First-principles data

| Compound | Space group | System | Method | Remark | Result |
|---|---|---|---|---|---|
| a-InGaZnO (In:Ga:Zn = 4:2:3) | - | In atom (bonded to 5 O at 2.07 to 2.30 Å), quenched, defect-free, sample ID 5 | r2SCAN with semicore states | such values missed their lab check, which had only other elements; a learned potential made the glass | quadrupole coupling C_Q of ¹¹⁵In 335 MHz |
| 4-atom Au cluster on the clean buckled-dimer Ge(100)-p(2×2) surface | - | not reacted with the substrate | r2SCAN+rVV10 | this method missed its lab check; rests on an intact structure that is metastable against reacting with the surface; the flat form isn't level | energy of the heaped or upright form less the flat-lying form 0.55 eV |
| a-InGaZnO (In:Ga:Zn = 1:3:6) | - | Zn atom (bonded to 4 O; 3.15 Å from the defect) at an O vacancy (charge +2; the missing O was bonded to 1 In and 2 Zn; nearest metals In at 2.3 Å, Zn at 2.6 Å, Zn at 2.9 Å, Zn at 2.9 Å and Zn at 3.1 Å) | DFT-r2SCAN | such values missed their lab check; a learned potential made the glass | quadrupole coupling C_Q of ⁶⁷Zn 19.3 MHz; field-gradient asymmetry η 0.69 |
| 180° (010) wall between ferroelectric domains of Pca21 orthorhombic HfO2 | - | with the tetragonal pattern reversed and the polar layers in register, which is locally Pbca, strained across the polar axis by 0% along a and -1.5% along b | HSE06 on r2SCAN+rVV10 geometries | not checked against measurements | calculated band gap (of a single domain, on the supercell's k-mesh) 6.13 eV; calculated band gap (with the walls, on the supercell's k-mesh) 6.05 eV; valence band edge relative to a single domain's -0.01 eV; conduction band edge relative to a single domain's -0.09 eV |
| clean Mo(110) | - | Cl atom (bonded to Mo) of intact adsorbed MoCl5, at a coverage of 0.89/nm² | r2SCAN ΔSCF on r2SCAN+rVV10 geometries | not checked against measurements; may be in another magnetic state; at best metastable, as a reacted form is lower; a charge-transfer final state, so the main line may lie higher | core-level Cl 2p3/2 binding-energy shift (relative to Cl bonded to H in gaseous HCl, after adding the adsorbate-free surface's work function) -5.80 eV; final-state (screening) part of the Cl 2p3/2 shift (relative to Cl bonded to H in gaseous HCl, after adding the adsorbate-free surface's work function) -3.86 eV |
| Mo(NH2)F5_ads + H_ads → Mo(NH2)F4_ads + HF_ads on Mo2N(001) (β phase, Mo/N-terminated) | - | - | RPBE//rev-vdW-DF2 | - | activation barrier from the separately adsorbed reactants 1.44 eV |
| hydrolytic Si–Si scission of SiH2(OH)-Si(GeH3)3, a cluster model for SiGe, in water | - | microsolvated by 3 additional waters, in pure water, direct adduct-free channel | ωB97M-V/SMD//B3LYP-D4 | this method missed its lab check | electronic energy of the reactant complex relative to the separated reactants -39.0 kJ/mol; electronic energy of the first transition state relative to the separated reactants (Si-O forms, Si-Si breaks and 2 H transfers) 32.1 kJ/mol; electronic energy of the intermediate relative to the separated reactants (with the bond broken and a new group on the center) 4.3 kJ/mol; electronic energy of the second transition state relative to the separated reactants (H transfer) 11.3 kJ/mol; electronic energy of the product complex relative to the separated reactants -120.6 kJ/mol |
| Si | Fd-3m | in biaxial tension in (111), equal strains in the plane, free along its normal | DFT-r2SCAN | - | mean in-plane true stress (at 0.8% biaxial strain) 1.81 GPa; mean in-plane true stress (at 2% biaxial strain) 4.32 GPa; mean in-plane true stress (at 4% biaxial strain) 8.04 GPa; mean in-plane true stress (at 6% biaxial strain) 11.1 GPa; mean in-plane true stress (at 8% biaxial strain) 13.6 GPa; mean in-plane true stress (at 10% biaxial strain) 15.5 GPa |
| amorphous SiO2 with 4.1 OH/nm² | - | reaction O-H* + WCl5 → O-WCl4* + HCl, supercell area 1.45 nm², p_gas = 10 Pa | transition-state theory on HSE06-D3(BJ)//r2SCAN+rVV10 | r2SCAN+rVV10 missed its lab check on sticking probabilities; a lower path may exist; one patch of a glass that a learned potential made; the saddle may be that of another motion; the slab has a lower form | Arrhenius activation energy of the reaction from the adsorbed state (250 °C) 0.61 eV; log10 of the rate constant of the reaction from the adsorbed state in s⁻¹ (250 °C) 7.8; log10 of the reverse rate constant in s⁻¹ (250 °C) 12.0; log10 of the reaction probability per collision (250 °C) -0.1 |
| diffusion of the interstitial Cu along the Σ13 (510)[001] symmetric tilt grain boundary in rock-salt TiN | - | - | RPBE | not checked against measurements | segregation energy from the same defect in bulk TiN (negative if bound) -6.86 eV |
| gaseous Mo(CH3O)(OH)F2 | - | - | ωB97M-V//ωB97X-D3(BJ) | - | energy of the singlet relative to the triplet 29.5 kJ/mol |
| Cl substituting for Al at the coincidence interface of Al-terminated θ-CuAl2(001) with Ti(0001) | - | one solute per 1.08 nm² of interface, lattice-matched at 3:15 surface cells with a 15° twist, mismatch strain of 0.1% and -3.6% taken up by Ti | DFT-r2SCAN | not checked against measurements; an idealized interface, with no sites tried inside the Ti; the partner has distorted; the host has moments that may be an artifact; the interface was relaxed in a higher electronic state | segregation energy from a substitutional site in bulk CuAl2 (negative if bound) (most stable site) -1.50 eV |
| boron-doped ZrO2 in the polar Pca2_1 phase, B on 12.5% of cation sites with compensating V_O on 3.12% of O sites | - | unstressed, one Zr28B4O62 SQS, uniform polarization inversion, SA-type oxygen displacement across the cation planes, Pbcm structure on the path | HSE06 on r2SCAN+rVV10 geometries | the polar phase is strongly distorted | calculated band gap (at the transition state) 5.02 eV |
| CaIr2B2 | Fddd | r2SCAN structure, axes a < b < c | r2SCAN + Boltzmann transport with a constant mean free path | not checked against measurements | transverse orbital magnetoresistance Δρ/ρ (averaged over three axes, with field times mean free path at 100 T nm) 1.6 %; transverse orbital magnetoresistance Δρ/ρ (averaged over three axes, with field times mean free path at 1000 T nm) 52 %; longitudinal orbital magnetoresistance Δρ/ρ (averaged over three axes, with field times mean free path at 100 T nm) 0.78 %; longitudinal orbital magnetoresistance Δρ/ρ (averaged over three axes, with field times mean free path at 1000 T nm) 14 % |
| hexagonal Si3N4 | #176 | isostructural with β-Si3N4, shear plane (10-10), shear direction [-12-10], remaining stresses relaxed | DFT-r2SCAN | - | distance between the Si-N neighbours that the load stretches most (at 0% shear strain) 1.734 Å; distance between the Si-N neighbours that the load stretches most (at 1.4% shear strain) 1.734 Å; distance between the Si-N neighbours that the load stretches most (at 3.5% shear strain) 1.736 Å; distance between the Si-N neighbours that the load stretches most (at 7% shear strain) 1.740 Å; distance between the Si-N neighbours that the load stretches most (at 10.5% shear strain) 1.746 Å; distance between the Si-N neighbours that the load stretches most (at 14% shear strain) 1.757 Å |
| clean W(110) | - | MoO2Cl2 adsorbed on a full inhibitor layer of pyridine (bound by pyridine → C5H4N* + ½ H2; 4.7 per nm²), supercell area 1.48 nm², p_gas = 10 Pa | transition-state theory on rev-vdW-DF2//r2SCAN+rVV10 | not checked against measurements; it binds more strongly between the inhibitors; the adsorbed precursor is ionized, so this holds only at about one per cell; with estimated vibrations | log10 of the equilibrium fractional coverage by the intact molecule, ignoring reactions (400 °C) -7.2 |
| a-InGaZnO (In:Ga:Zn = 2:2:1) | - | O atom (bonded to 2 In and 1 Ga at 1.82 to 2.13 Å), quenched, defect-free, sample ID 1 | HSE06 on r2SCAN geometries | such values missed their lab check; a learned potential made the glass | quadrupole coupling C_Q of ¹⁷O 5.32 MHz |
| isolated system of one neutral oxygen atom and one neutral tellurium atom | - | lowest electronic state found, relative to the separated-atom limit | scalar-relativistic CCSD(T) | not checked against measurements | interaction energy (1.1 Å apart) 39.90 eV; interaction energy (1.2 Å apart) 21.38 eV; interaction energy (1.3 Å apart) 10.02 eV; interaction energy (1.4 Å apart) 3.255 eV; interaction energy (1.5 Å apart) -0.624 eV; interaction energy (1.6 Å apart) -2.709 eV |
| rhombohedral GaInZnO4 | #160 | point defect Cr(Zn), modeled as ordered, net defect charge +2 e, N↑ − N↓ = 2 | DFT-PBEsol | its small supercell probably lowers the symmetry | distance from Cr to O (the 3 nearest O) 1.80 Å; stretching force constant between Cr and O (the 3 nearest O) 14.0 eV/Å²; distance from Cr to O (the 4th nearest O) 1.89 Å; stretching force constant between Cr and O (the 4th nearest O) 6.0 eV/Å²; distance from Cr to O (the 5th nearest O) 2.15 Å; stretching force constant between Cr and O (the 5th nearest O) -0.3 eV/Å² |
| Ru(cyclo[CCHCHCHCH])Cp adsorbed on Ru/Si-terminated CsCl-type RuSi(110) | - | - | rev-vdW-DF2 | this method missed its lab check | formation energy (against Ru(s), CH4(g) and H2(g)) 10.62 eV |
| CCHCH2CCCHC* dissociation into CHCCCH2CHC* and C* on Ir(111) | - | - | harmonic transition-state theory on rev-vdW-DF2 | this method missed its lab check on barriers | log10 of the forward rate constant in s⁻¹ (200 °C) -1.4; log10 of the forward rate constant in s⁻¹ (300 °C) 1.2; log10 of the forward rate constant in s⁻¹ (400 °C) 3.0; log10 of the backward rate constant in s⁻¹ (300 °C, per site at unit coverages) 1.4 |
| NH3-assisted hydrolysis of the Hf–O bond in the HfO2 cluster model Hf(OH)3-OHf(OH)3 in aqueous solution | - | microsolvated by 3 additional H2O, c(etchant) = 1 mol/L, bond hydrolysis | ωB97M-V/SMD//B3LYP-D4 | this method missed its lab check; the change with temperature is unreliable; the metal has fewer neighbors than in many solids, so may react far more easily than its film; the metal may hold too few waters; ωB97M-V's barriers on metals are below measured ones; forms with a further bridge, which can be much lower, were left out | Gibbs energy barrier at 80 °C (largest rise from the reactants or any minimum reached first) 59.3 kJ/mol; log10 of the Eyring rate per bond in s⁻¹ (80 °C, 1 mol/L of etchant) 4.1 |
| amorphous In-Ga-O with In:Ga = 3:1 | - | O atom (bonded to 4 In at 2.14 to 2.21 Å), quenched, defect-free, sample ID 2 | HSE06 on r2SCAN geometries | such values missed their lab check; a learned potential made the glass; the sign means little, as η is near 1 | quadrupole coupling C_Q of ¹⁷O -2.25 MHz |
| amorphous In-Ga-Zn oxide (In:Ga:Zn = 3:2:1) | - | O atom (neighbours Ga at 2.00 Å (which has 6 O), Zn at 2.02 Å (4 O), In at 2.19 Å (5 O), In at 2.35 Å (5 O)), defect-free, quenched sample 2 | HSE06 ΔSCF on r2SCAN geometries | not checked against measurements; a learned potential made the glass | core-level O 1s binding-energy shift (relative to its element's mean in the defect-free film) -0.52 eV |
| trigonal Ta2N | #164 | randomly placed O atoms on N sites, c = 12.1/100 per lattice site, or 36% relative to N sites only | DFT-PBEsol | a cell changed shape, which a film might not allow | density of states at the Fermi level 0.42 states/(eV atom) |
| reaction cyclo[CH(SiCl2)CHCHCHCH]* → cyclo[CH(SiCl)CHCHCHCH]* + Cl* on Si-terminated hexagonal MoSi2(10-11) | - | - | RPBE//rev-vdW-DF2 | - | activation barrier from the adsorbed reactant 0.17 eV |
| cubic TaIr3 | #221 | complex stacking fault on (111), fault vector 1/6[11-2] | DFT-r2SCAN | this method missed its lab check | fault energy 908 mJ/m² |
| 4H-SiC | - | F(i)–B(Si) center, ground-state structure at each charge state q | DFT-HSE06 | the pair may not be bound; not checked against measurements | change in formation energy at a hydrostatic volume change of -1.5% (charge -2, Fermi level at the valence band top) 68 meV; change in formation energy at a hydrostatic volume change of +1.5% (charge -2, Fermi level at the valence band top) -69 meV; change in formation energy at -2% biaxial strain in the (001) plane (charge -2, Fermi level at the valence band top) -35 meV; change in formation energy at +2% biaxial strain in the (001) plane (charge -2, Fermi level at the valence band top) -353 meV; change in formation energy at -1% strain under uniaxial stress along [100] in the most favourable orientation (charge -2, Fermi level at the valence band top) -109 meV; change in formation energy at +1% strain under uniaxial stress along [100] in the most favourable orientation (charge -2, Fermi level at the valence band top) -105 meV |
| [Cu(C2H3N3)(H2O)5]²⁺(aq) | - | octahedral, doublet, ligand bound by 1 ring N, protonated at ring N; ligand, in any protonation state: 1,2,4-triazole | ωB97M-V/SMD//B3LYP-D4 with 12 explicit outer waters | - | total intrinsic atomic orbital charge on the outer waters 0.47 e |
| CHNH2(ads) on Rh(111) | - | - | r2SCAN+rVV10//rev-vdW-DF2 | the same calculation in rev-vdW-DF2 missed its lab check; the slab's lower magnetic state isn't used | formation energy (against CH4(g), NH3(g) and H2(g)) 0.56 eV |
| hexagonal Ru | #194 | Ga on Ru's site at the top of the slip by 1/3[1-100] on (0001) | DFT-r2SCAN | not checked against measurements; the reference site may not be converged | segregation energy (on the site nearest the fault plane, negative if bound) -0.591 eV; change in the fault energy per 1% of sites (estimated for a dilute random solution) -21.8 mJ/m² |
| Cl at an interstitial site in amorphous In-Ga oxide (In:Ga = 1:1 at. ratio) | - | at a site where it rests at charge -1 as a chloride ion, with Cl bonded to Ga at 2.40 Å, Ga at 2.57 Å, In at 2.60 Å, Fermi level at the conduction band minimum, against ½Cl2 | HSE06 (relaxed in HSE06) | a learned potential made the glass; not checked against measurements; one site in one model | formation energy (charge -1) -0.58 eV |